{"compound": "low-cristobalite SiO2 (101) facet terminated by single silanols at 4.9/nm²", "system": "Si atom (in Cl3H2HfO3Si; bonded to O and 3 Cl) of the adsorbed product of the step Hf-O-H* + SiCl4 → Hf-O-SiCl3* + HCl (earlier: HfCl4 binds at O-H and loses Cl as HCl, then H2O replaces the grafted group's Cl with OH, releasing HCl (three times)), coverage 0.61 × 10¹⁴ cm⁻²", "method": "HSE06 ΔSCF on r2SCAN+rVV10 geometries", "remark": "not checked against measurements; the product may have lower forms", "core-level Si 2p3/2 binding-energy shift (relative to Si bonded to 4 Cl in gaseous SiCl4) [eV]": -1.28}